Simulation summary

With r2SCAN-D4//ωB97X-D3(BJ), we obtain for the gas-phase dissociative ionization e⁻ + HfMe2 → HfMe + CH3⁺ + 2 e⁻ (remark: not checked against measurements; the spin-orbit correction may lower a closed shell slightly too much) a 0 K thermochemical limit for the reaction of 13.16 eV. With ωB97M-V//ωB97X-D3(BJ), we obtain for the gas-phase dissociative electron attachment e⁻ + SnCl2(PMe3) → SnCl(PMe3) + Cl⁻ (remark: not checked against measurements) a 0 K thermochemical limit for the reaction of 0.45 eV. Calculations on the CFBrI + H⁺ + 2e⁻ channel in the electron ionization of gas-phase CHFBrI with B2GP-PLYP-D3(BJ)//ωB97X-D3(BJ) (remark: this method's mean absolute error is over its lab check's limit) yield a 0 K thermochemical limit for the reaction of 17.54 eV. Calculations on the gas-phase dissociative electron attachment e⁻ + In(OMe) → In + OCH3⁻ with CCSD(T)//ωB97X-D3(BJ) (remark: not checked against measurements) yield a 0 K thermochemical limit for the reaction of 1.93 eV. With CCSD(T)//ωB97X-D3(BJ), we obtain for dissociative attachment (e + Co(OH) → OH⁻ + Co, gas phase) (remark: not checked against measurements) a 0 K thermochemical limit for the reaction of 1.99 eV. Calculations on the gas-phase dissociative ionization e⁻ + SnH3(tBu) → SnH2(tBu)⁺ + H + 2 e⁻ with B2GP-PLYP-D3(BJ)//ωB97X-D3(BJ) (remark: not checked against measurements) yield a 0 K thermochemical limit for the reaction of 9.92 eV. With r2SCAN-D4//ωB97X-D3(BJ), we obtain for dissociative electron attachment to gas-phase ZrBr producing Zr⁻ and Br (remark: not checked against measurements; includes a large, rough spin-orbit shift; a ground state's spin is unsure; an atom's spin-orbit lowering may be too small) a 0 K thermochemical limit for the reaction of 3.79 eV. Calculations on the gas-phase dissociative electron attachment e⁻ + SiBr(NMe2)3 → Si(NMe2)3⁻ + Br with ωB97M-V//ωB97X-D3(BJ) (remark: not checked against measurements) yield a 0 K thermochemical limit for the reaction of 3.29 eV. Calculations on the gas-phase dissociative ionization e⁻ + RhCp(C2Me2)(CO) → Rh(C2Me2)(CO) + Cp⁺ + 2 e⁻ (C2Me2: 2-butyne) with ωB97M-V//ωB97X-D3(BJ) (remark: not checked against measurements) yield a 0 K thermochemical limit for the reaction of 11.68 eV. With PBE0-D3(BJ)//ωB97X-D3(BJ), we obtain for the gas-phase ion-pair formation e⁻ + BCl2(NSi2H6) → BCl(NSi2H6)⁺ + Cl⁻ + e⁻ (remark: not checked against measurements) a 0 K thermochemical limit for the reaction of 7.81 eV. Calculations on the gas-phase dissociative ionization e⁻ + Ru(EtCp)Me → RuMe + EtCp⁺ + 2 e⁻ with B2GP-PLYP-D3(BJ)//ωB97X-D3(BJ) (remark: not checked against measurements; a ground state's spin is unsure) yield a 0 K thermochemical limit for the reaction of 12.05 eV. With CCSD(T)//ωB97X-D3(BJ), we obtain for the gas-phase dissociative electron attachment e⁻ + BMe3(PH3) → BMe2(PH3) + CH3⁻ (remark: not checked against measurements) a 0 K thermochemical limit for the reaction of 3.53 eV. With B2GP-PLYP-D3(BJ)//ωB97X-D3(BJ), we obtain for the SbBr + F⁺ + 2e⁻ channel in the electron ionization of gas-phase SbFBr (remark: not checked against measurements) a 0 K thermochemical limit for the reaction of 21.65 eV. Calculations on the gas-phase dissociative ionization e⁻ + SnCl3(NMe2) → SnCl2(NMe2) + Cl⁺ + 2 e⁻ with B2GP-PLYP-D3(BJ)//ωB97X-D3(BJ) (remark: not checked against measurements) yield a 0 K thermochemical limit for the reaction of 16.10 eV. Calculations on the gas-phase dissociative electron attachment e⁻ + SeH(OEt) → SeH⁻ + OEt with PBE0-D3(BJ)//ωB97X-D3(BJ) (remark: not checked against measurements; a structure keeps a stray imaginary mode) yield a 0 K thermochemical limit for the reaction of -0.08 eV. Calculations on the gas-phase dissociative electron attachment e⁻ + ZnMe(SH) → ZnMe + SH⁻ with r2SCAN-D4//ωB97X-D3(BJ) (remark: not checked against measurements) yield a 0 K thermochemical limit for the reaction of 1.44 eV.